First-principles data

With r2SCAN meta-GGA, we obtain for K7SrGd2B15O30 (space group R32) a volume magnetization μ0M of 0.21 T.

With r2SCAN+rVV10, we obtain for C16H32N6NiO14 (space group P-1) a volume magnetization μ0M of 0.040 T.